First-principles data

When PbCd₅Se₆ in R3 is calculated with SevenNet-0 (machine-learned potential), the elastic tensor component C44 is 8.27 GPa, the Voigt-Reuss-Hill Poisson ratio ν_VRH is 0.396, the polycrystalline longitudinal sound velocity is 3.033 km s⁻¹, the transverse wave speed cT in a polycrystalline solid is 1.258 km s⁻¹ and the θD from the mean sound velocity is 134.3 K.

We ran MACE-MPA-0 (machine-learned potential) on ZnAl₂HfO₆ in R3 and found that its elastic tensor component C44 is 70.41 GPa, its Voigt-Reuss-Hill Poisson ratio ν_VRH is 0.294, its polycrystalline longitudinal sound velocity is 6.554 km s⁻¹, its transverse wave speed cT in a polycrystalline solid is 3.538 km s⁻¹ and its θD from the mean sound velocity is 545.1 K.

We ran HSE12s on ScPdCuSn in F4̄3m and found that its elastic tensor component C44 is 70.84 GPa and its Voigt-Reuss-Hill Poisson ratio ν_VRH is 0.360.

When LaHI₂ in R3m is calculated with optB88-vdW, the elastic tensor component C44 is 6.68 GPa and the Voigt-Reuss-Hill Poisson ratio ν_VRH is 0.249.

We ran PET-MAD-S 1.6 (machine-learned potential) on BaAuZnGa2 in I-4m2 and found that its elastic tensor component C44 is 33.46 GPa, its Voigt-Reuss-Hill Poisson ratio ν_VRH is 0.302, its polycrystalline longitudinal sound velocity is 3.374 km s⁻¹, its transverse wave speed cT in a polycrystalline solid is 1.795 km s⁻¹ and its θD from the mean sound velocity is 212.2 K.

We ran SevenNet-0+D3(BJ) (machine-learned potential) on ThOHF in R-3m and found that its elastic tensor component C44 is 2.51 GPa and its Voigt-Reuss-Hill Poisson ratio ν_VRH is 0.393.

We ran PET-OMat-S (machine-learned potential) on Y₂Hf₂GeSi in P4mm and found that its elastic tensor component C44 is 47.48 GPa, its Voigt-Reuss-Hill Poisson ratio ν_VRH is 0.295, its polycrystalline longitudinal sound velocity is 4.201 km s⁻¹, its transverse wave speed cT in a polycrystalline solid is 2.264 km s⁻¹ and its θD from the mean sound velocity is 266.5 K.

We ran PET-MAD-S 1.6 (machine-learned potential) on Mg₆ZnSe₃Te₄ in R3m and found that its elastic tensor component C44 is 13.43 GPa, its Voigt-Reuss-Hill Poisson ratio ν_VRH is 0.329, its polycrystalline longitudinal sound velocity is 4.061 km s⁻¹, its transverse wave speed cT in a polycrystalline solid is 2.052 km s⁻¹ and its θD from the mean sound velocity is 221.1 K.

When SrIr₃B₂ in P6/mmm is calculated with MACE-MPA-0 (machine-learned potential), the elastic tensor component C44 is 108.0 GPa, the Voigt-Reuss-Hill Poisson ratio ν_VRH is 0.269, the polycrystalline longitudinal sound velocity is 5.305 km s⁻¹, the transverse wave speed cT in a polycrystalline solid is 2.983 km s⁻¹ and the θD from the mean sound velocity is 411.3 K.

We ran SevenNet-0 (machine-learned potential) on BaCuZnGa in R3m and found that its elastic tensor component C44 is 11.33 GPa, its Voigt-Reuss-Hill Poisson ratio ν_VRH is 0.347, its polycrystalline longitudinal sound velocity is 3.374 km s⁻¹, its transverse wave speed cT in a polycrystalline solid is 1.633 km s⁻¹ and its θD from the mean sound velocity is 189.2 K.

We ran PET-MAD-S 1.6 (machine-learned potential) on VB3 in R-3m and found that its elastic tensor component C44 is 193.5 GPa, its Voigt-Reuss-Hill Poisson ratio ν_VRH is 0.155, its polycrystalline longitudinal sound velocity is 10.89 km s⁻¹, its transverse wave speed cT in a polycrystalline solid is 6.961 km s⁻¹ and its θD from the mean sound velocity is 1118 K.

We ran SevenNet-l3i5 (machine-learned potential) on RuGe₂ in I4/mcm and found that its elastic tensor component C44 is 11.58 GPa, its highest Γ-point phonon frequency of the simulation cell is 277.0 1/cm, its Voigt-Reuss-Hill Poisson ratio ν_VRH is 0.423, its polycrystalline longitudinal sound velocity is 4.880 km s⁻¹, its transverse wave speed cT in a polycrystalline solid is 1.785 km s⁻¹ and its θD from the mean sound velocity is 240.5 K.

When In₅GaP₆ in P4̄m2 is calculated with PET-MAD-S 1.6 (machine-learned potential), the elastic tensor component C44 is 44.58 GPa, the Voigt-Reuss-Hill Poisson ratio ν_VRH is 0.286, the Vickers hardness predicted by an empirical model is 5.002 GPa, the polycrystalline longitudinal sound velocity is 4.882 km s⁻¹, the transverse wave speed cT in a polycrystalline solid is 2.673 km s⁻¹ and the θD from the mean sound velocity is 304.4 K.

When HgCd3SeTe3 in P3m1 is calculated with PET-OMAD-S+D3(BJ) (machine-learned potential), the elastic tensor component C44 is 9.70 GPa, the Voigt-Reuss-Hill Poisson ratio ν_VRH is 0.388, the polycrystalline longitudinal sound velocity is 3.092 km s⁻¹, the transverse wave speed cT in a polycrystalline solid is 1.325 km s⁻¹ and the θD from the mean sound velocity is 141.0 K.

When Sc₄In₃N₇ in R3̄m is calculated with PET-OMat-S (machine-learned potential), the elastic tensor component C44 is 100.8 GPa, the Voigt-Reuss-Hill Poisson ratio ν_VRH is 0.233, the polycrystalline longitudinal sound velocity is 7.424 km s⁻¹, the transverse wave speed cT in a polycrystalline solid is 4.378 km s⁻¹ and the θD from the mean sound velocity is 628.0 K.

When Fr₃LuF₆ in I4/m is calculated with PET-MAD-S 1.6+D3(BJ) (machine-learned potential), the elastic tensor component C44 is 2.14 GPa and the Voigt-Reuss-Hill Poisson ratio ν_VRH is 0.379.

When Mg₂HfGeSe₆ in R3 is calculated with PET-OMAD-S (machine-learned potential), the elastic tensor component C44 is 21.09 GPa, the Voigt-Reuss-Hill Poisson ratio ν_VRH is 0.334, the polycrystalline longitudinal sound velocity is 4.035 km s⁻¹, the transverse wave speed cT in a polycrystalline solid is 2.017 km s⁻¹ and the θD from the mean sound velocity is 236.9 K.

We ran PET-OMat-S (machine-learned potential) on HgCd₃STe₃ in R3m and found that its elastic tensor component C44 is 12.41 GPa, its Voigt-Reuss-Hill Poisson ratio ν_VRH is 0.332, its polycrystalline longitudinal sound velocity is 3.084 km s⁻¹, its transverse wave speed cT in a polycrystalline solid is 1.546 km s⁻¹ and its θD from the mean sound velocity is 159.7 K.

We ran DFT-PBEsol on BaPtSe in P6₃/mmc and found that its elastic tensor component C44 is 30.11 GPa, its Voigt-Reuss-Hill Poisson ratio ν_VRH is 0.323, its polycrystalline longitudinal sound velocity is 3.489 km s⁻¹, its transverse wave speed cT in a polycrystalline solid is 1.784 km s⁻¹ and its θD from the mean sound velocity is 203.7 K.

Experiment gives GeO2 (amorphous) a Poisson's ratio of 0.21, a longitudinal speed of sound of 3.61 km/s (290 K), a transverse speed of sound of 2.21 km/s (290 K) and a Debye temperature of 309 K (low-temperature limit). When germanium(IV) oxide (GeO₂) in Fddd is calculated with DFT-PBEsol, the elastic tensor component C44 is 89.29 GPa, the highest Γ-point phonon frequency of the simulation cell is 796.1 1/cm, the Voigt-Reuss-Hill Poisson ratio ν_VRH is 0.288, the polycrystalline longitudinal sound velocity is 7.401 km s⁻¹, the transverse wave speed cT in a polycrystalline solid is 4.040 km s⁻¹ and the θD from the mean sound velocity is 612.0 K.

We ran PET-OMat-S (machine-learned potential) on Ti2Pd2NiCuZn2 in P-4m2 and found that its elastic tensor component C44 is 61.69 GPa, its Voigt-Reuss-Hill Poisson ratio ν_VRH is 0.429, its polycrystalline longitudinal sound velocity is 4.552 km s⁻¹, its transverse wave speed cT in a polycrystalline solid is 1.608 km s⁻¹ and its θD from the mean sound velocity is 224.7 K.

When CaRuCu₂ in R3m is calculated with PET-OMat-S (machine-learned potential), the elastic tensor component C44 is 9.80 GPa and the Voigt-Reuss-Hill Poisson ratio ν_VRH is 0.310.

We ran Stillinger-Weber (force field) on Zn₇S₂Te₅ in R3m and found that its elastic tensor component C44 is 24.76 GPa, its Voigt-Reuss-Hill Poisson ratio ν_VRH is 0.329, its polycrystalline longitudinal sound velocity is 4.723 km s⁻¹, its transverse wave speed cT in a polycrystalline solid is 2.385 km s⁻¹ and its θD from the mean sound velocity is 269.2 K.

We ran PET-OMat-S (machine-learned potential) on HfTi₂AlB in P4/mmm and found that its elastic tensor component C44 is 71.10 GPa, its Voigt-Reuss-Hill Poisson ratio ν_VRH is 0.213, its polycrystalline longitudinal sound velocity is 6.335 km s⁻¹, its transverse wave speed cT in a polycrystalline solid is 3.825 km s⁻¹ and its θD from the mean sound velocity is 492.8 K.